According to r²SCAN+D3(BJ)-ATM, BaSr2CaO4 (P4/mmm) (remark: doubtful: the cell and its end members may not have kept one structure) has an excess enthalpy over a mechanical mixture of Pm-3m BaSr3O4 and Pm-3m BaCa3O4 of 15.88 meV atom⁻¹.
At the DFT-HSE06 level, BaSrCa2O4 (P4/mmm) (remark: doubtful: it includes the strain energy of another functional's geometry) shows an excess enthalpy over a mechanical mixture of Pm-3m BaSr3O4 and Pm-3m BaCa3O4 of 15.56 meV atom⁻¹.